Computed values

1. Mg2B (space group P-3m1), (0001) surface: r2SCAN meta-GGA surface energy σ 0.67 J/m²
2. Mn2TiN3 (space group P4/mmm): r2SCAN meta-GGA formation energy per atom -1.04 eV/atom
3. trigonal Ce2SbO2 (space group P-3m1, #164): r2SCAN meta-GGA (remark: the magnetic order is undecided) magnetic moment per atom 0.29 Bohr magnetons per atom
4. Pt4GaAlGe2 (space group Pm): r2SCAN meta-GGA bulk modulus 162 GPa
5. rhombohedral Na2Hf5N6 (space group R-3m, #166): r2SCAN meta-GGA formation energy per atom -1.61 eV/atom
6. triclinic FeW4(N3)23NBr (space group P1, #1): r2SCAN+rVV10 calculated density 2.74 g/cc, energy above the convex hull of competing phases 657 meV/atom, cohesive energy per atom 4.42 eV/atom
7. 4H-carborundum: GW (G0W0 from r2SCAN) calculated bandgap 3.47 eV [lab value: band gap 3.3 eV (4H, indirect)]
8. monoclinic Cs2GeTe3 (space group C2/m, #12): r2SCAN meta-GGA atomic volume 49.0 Å^3/atom
9. tetragonal RbYTe4 (space group P4/nbm, #125): HSE06 hybrid DFT calculated bandgap 0.69 eV
10. trigonal Si7C7H (space group P-3m1, #164): HSE06 hybrid DFT calculated bandgap 2.69 eV
11. orthorhombic La2Ir2O7 (space group Pnnm, #58), neutral V(O): r2SCAN meta-GGA total magnetic moment change ΔM upon vacancy formation 0.16 μB
12. orthorhombic ZnBe4O5 (space group Cmc21, #36): r2SCAN meta-GGA calculated bandgap 5.31 eV